Calculated properties

interstitial C near the interface of nitrided SiO2 on the polar faces of 4H-SiC, 5.5 Å into the amorphous SiO2 from interface 1, the Si face, (0001), of 4H-SiC against nitrided SiO2, bonded to 1 O + 1 Si at charge +2, bonded to 1 O + 2 Si at charge -1 by DFT-r2SCAN (remark: one site in one model; one charge is only metastable; includes a wider rearrangement of the stack; the same calculation in HSE06 missed its lab check) -> transition level above valence band of 4H-SiC (+1/0) -0.21 eV